Computed values

We ran DFT (r2SCAN) on an O atom (bonded to 2 Ga and 1 Zn at 1.84 to 1.95 Å) in a-InGaZnO4 obtained at a quenching rate of 3 K ps⁻¹ (non-defective cell, melt-quench realization 5) (remark: such values missed their lab check; a learned potential made the glass) and found that its oxygen-17 quadrupolar coupling C_Q is 5.84 MHz and its asymmetry parameter of the nuclear quadrupole interaction is 0.51.

When an O atom (bonded to 1 Ga and 3 Zn; 3.18 Å from the defect) at an O vacancy (charge +2; the missing O was bonded to 1 Ga and 2 Zn; nearest metals Zn at 1.9 Å, Ga at 2.4 Å, Zn at 2.5 Å, Ga at 2.8 Å and Zn at 3.6 Å) in amorphous oxide with a metal composition of In:Ga:Zn = 1:3:6 is calculated with DFT (r2SCAN) (remark: such values missed their lab check; a learned potential made the glass), the oxygen-17 quadrupolar coupling C_Q is -2.78 MHz and the asymmetry parameter of the nuclear quadrupole interaction is 0.22.

We ran LAK on r2SCAN geometries on an O atom (bonded to 3 In at 2.12 to 2.14 Å) in amorphous In-Ga-Zn oxide (In:Ga:Zn = 3:1:1) (defect-free, quenched sample 4) (remark: such values missed their lab check; a learned potential made the glass) and found that its oxygen-17 quadrupolar coupling C_Q is 4.30 MHz.

We ran HSE06 on r2SCAN geometries on an O atom (bonded to 2 Ga and 1 Zn at 1.83 to 1.94 Å) in amorphous oxide with a metal composition of In:Ga:Zn = 2:2:1 (non-defective cell, melt-quench realization 6) (remark: such values missed their lab check; a learned potential made the glass) and found that its oxygen-17 quadrupolar coupling C_Q is 5.83 MHz.

When an O atom (bonded to 2 Ga and 2 Zn; 2.77 Å from the defect) at interstitial H (charge -1; as H on metal; nearest metals Zn at 1.6 Å, Ga at 2.2 Å, Zn at 2.7 Å, Ga at 2.9 Å and In at 3.0 Å) in amorphous In-Ga-Zn oxide (In:Ga:Zn = 1:3:2) is calculated with DFT (r2SCAN) (remark: such values missed their lab check; a learned potential made the glass; usually not the lowest form at this charge), the oxygen-17 quadrupolar coupling C_Q is 2.80 MHz and the asymmetry parameter of the nuclear quadrupole interaction is 0.10.

When an O atom (bonded to 1 In and 2 Ga; 3.94 Å from the defect) at an O vacancy (charge +2; the missing O was bonded to 1 Ga and 3 Zn; nearest metals Zn at 2.2 Å, Zn at 2.4 Å, Ga at 2.7 Å, Zn at 2.9 Å and In at 3.5 Å) in amorphous oxide with a metal composition of In:Ga:Zn = 1:2:1 is calculated with DFT (r2SCAN) (remark: such values missed their lab check; a learned potential made the glass), the oxygen-17 quadrupolar coupling C_Q is 4.32 MHz and the asymmetry parameter of the nuclear quadrupole interaction is 0.36.

We ran LAK on r2SCAN geometries on an O atom (bonded to 2 In and 1 Ga; 3.30 Å from the defect) at an O vacancy (charge 0; the missing O was bonded to 1 In and 2 Ga; nearest metals Ga at 1.6 Å, In at 2.2 Å, Ga at 3.1 Å, Ga at 3.7 Å and In at 3.8 Å) in amorphous In-Ga-O with In:Ga = 1:1 (remark: such values missed their lab check; a learned potential made the glass) and found that its oxygen-17 quadrupolar coupling C_Q is 4.47 MHz.

We ran LAK on r2SCAN geometries on an O atom (bonded to 3 In and 1 Ga; 3.46 Å from the defect) at interstitial H (charge +1; as a hydroxyl; nearest metals In at 2.6 Å, In at 2.7 Å, In at 2.8 Å, In at 2.9 Å and In at 3.0 Å) in amorphous In-Ga-O with In:Ga = 3:1 (remark: such values missed their lab check; a learned potential made the glass; includes a lasting rearrangement of the glass) and found that its oxygen-17 quadrupolar coupling C_Q is 1.66 MHz.